First-principles data

DFT-r2SCAN predicts that double perovskite NaBa<sub>2</sub>ReO<sub>6</sub>(100) surface (terminated by a half layer of Ba over O, from the bulk band edges) has an electron affinity of 1.86 eV.

DFT-HSE06 predicts that the Ba<sub>Hf</sub>–Sc<sub>Hf</sub> center in monoclinic hafnium oxide (remark: the host may rearrange around Ba_Hf–Sc_Hf(0)) has a net spin moment (charge 0) of 1 μB.

DFT-r2SCAN gives a dilute Al solute in SmRhSn [P-62m] (remark: it replaces Sn; with a chemical potential of -1.19 eV for the replaced atom) a heat of solution from its element of -0.90 eV.

r2SCAN with HSE06 band edges predicts that Mn<sub>Sn</sub> in Be<sub>2</sub>SnGeP<sub>4</sub> [I-4] has a unpaired electrons (charge +1) of 2, a unpaired electrons (charge 0) of 3, a unpaired electrons (charge -1) of 4 and a unpaired electrons (charge -2) of 5.

DFT-r2SCAN gives CrMoO<sub>4</sub> [Cmm2] a nearest neighbours (Cr–O) of 1.90 Å and a nearest neighbours (Mo–O) of 1.90 Å.

DFT-r2SCAN gives the (001) surface of Tb2MgGe2 [P4/mbm] (ending in 2 Tb over MgGe2 and, on the other side, ending in MgGe2 over 2 Tb) a mean surface energy of 1.75 J/m² and a mean tensile surface stress averaged over directions of 0.3 N/m.

r2SCAN with HSE06 band edges gives Lu<sub>Ba</sub> in Ba<sub>3</sub>Lu<sub>4</sub>O<sub>9</sub> [R3] (at (0, 0, 0.16), Wyckoff 3a) (remark: further charges may be stable) a transition level above valence band (+1/-1) of 4.90 eV and a transition level below conduction band (+1/-1) of 0.10 eV.

r2SCAN+rVV10 with HSE06 band edges predicts that Cl<sub>O</sub> in C<sub>18</sub>H<sub>32</sub>CdN<sub>6</sub>O<sub>8</sub> [C2] (4c site (0.07, 0.29, 0.31), in equilibrium with the host's decomposition products) has a formation energy with Fermi level in mid gap of 2.89 eV.

DFT-r2SCAN gives Co<sub>2</sub>Ni<sub>7</sub>(10-11) surface [P-31m] (terminated by a half layer of Ni over CoNi<sub>2</sub>) a surface energy of 2.65 J/m2.

r2SCAN on a learned potential's paths gives Sc vacancy diffusion in Sc<sub>5</sub>Ge<sub>3</sub> [P6<sub>3</sub>/mcm] (path: the easiest) a migration barrier of 1.33 eV.

r2SCAN with HSE06 band edges predicts that F<sub>Se</sub> in CuAlSeS [I2<sub>1</sub>2<sub>1</sub>2<sub>1</sub>] has a zero phonon line (hole capture at charge -1) of 1.50 eV, a relaxation energy (hole capture at charge -1) of 0.30 eV, a mean phonon energy (hole capture at charge -1) of 31 meV, a classical barrier to nonradiative capture (hole capture at charge -1) of 1.20 eV, an emission peak if radiative (hole capture at charge -1) of 1.20 eV and an emission width at 300 K (hole capture at charge -1) of 0.31 eV.

DFT-r2SCAN predicts that Zr in dilute solid solution in tungsten digermanide [Pnma] (remark: it replaces W) has a heat of solution at saturation of 0.93 eV and a change of volume of 8.1 Å³ per solute atom.

DFT-HSE06 predicts that F<sub>S</sub> in Cd<sub>4</sub>Te<sub>3</sub>S [Pmn2<sub>1</sub>] has a transition level above valence band (+1/-1) of 1.42 eV and a transition level below conduction band (+1/-1) of 0.22 eV.

r2SCAN+rVV10 with HSE06 band edges gives As on Se's site in ZrSe3 [P21/m] (site 2e at 0.61 0.25 0.83, in the growth that favours it most) a formation energy with Fermi level at valence band top (charge +3) of 1.29 eV, a formation energy with Fermi level at valence band top (charge +2) of 1.19 eV, a formation energy with Fermi level at valence band top (charge +1) of 1.11 eV, a formation energy with Fermi level at valence band top (charge 0) of 1.15 eV and a formation energy with Fermi level at valence band top (charge -1) of 1.65 eV.

r2SCAN with HSE06 band edges predicts that H<sub>i</sub> in half-Heusler YPdSb (growth conditions most conducive to defect formation) has a formation energy with Fermi level at valence band top (charge +1) of 1.77 eV, a formation energy with Fermi level at valence band top (charge 0) of 1.75 eV and a formation energy with Fermi level at valence band top (charge -1) of 1.76 eV.

DFT-HSE06 predicts that F migration by the vacancy mechanism in GeO2 [P42/mnm] (rutile, on O's site, paired with a vacancy of O, charge +3) (remark: The guest and the vacancy have formal charges of one sign, so they may repel, and be kept together only by the definition) has a migration barrier (along [0 0 1]) of 1.71 eV and a top of the highest hop in which the guest moves of 1.63 eV.

DFT-r2SCAN gives Zn in dilute solid solution in divanadium carbide [P-3m1] (remark: it replaces V) a heat of solution at saturation of 2.27 eV and a change of volume of 1.7 Å³ per solute atom.

r2SCAN with HSE06 band edges predicts that interstitial Ca in SrCaSi [Pnma] (in the growth that favours it most) has a formation energy with Fermi level in mid gap of 1.82 eV.

r2SCAN with HSE06 band edges gives Mg on Y's site in Y3ScO6 [Ia-3] (remark: further charges may be stable) a unpaired electrons (charge +1) of 0.00, a unpaired electrons (charge 0) of 1 and a unpaired electrons (charge -1) of 0.00.

r2SCAN+rVV10 with HSE06 band edges predicts that Mo<sub>i</sub> in 2H-molybdenum diselenide [P6<sub>3</sub>/mmc] (remark: further charges may be stable; The perfect crystal gains by a distortion that a defect or a carrier set off in another calculation, so it is probably unstable at 0 K, and these numbers are for the undistorted form) has a transition level above valence band (+3/+2) of 0.12 eV, a transition level below conduction band (+3/+2) of 1.35 eV, a transition level above valence band (+2/+1) of 0.77 eV and a transition level below conduction band (+2/+1) of 0.71 eV.

DFT-r2SCAN predicts that BiMg<sub>2</sub>VO<sub>6</sub>(110) surface [Cmcm] (terminated by MgO over 2 O) has a filled surface states above valence top of 0.13 eV and a tensile surface stress averaged over directions of 2.5 N/m.

r2SCAN+rVV10 predicts that a substitutionally disordered alloy of Zn<sub>0.5</sub>Mg<sub>0.5</sub>Te [P6<sub>3</sub>mc] has a mean nearest neighbour distances (Mg–Te) of 2.77 Å and a mean nearest neighbour distances (Zn–Te) of 2.65 Å.

DFT-HSE06 predicts that V<sub>B</sub> in NaPbB<sub>5</sub>O<sub>9</sub> [P2<sub>1</sub>/c] (atomic position 4e: 0.41, 0.56, 0.13) has a transition level above valence band (-1/-3) of 3.12 eV and a transition level below conduction band (-1/-3) of 2.83 eV.

DFT-HSE06 predicts that C on O's site in rutile SnO2 [P42/mnm] (remark: shallow levels aren't counted) has a lowest stable charge of -1 e.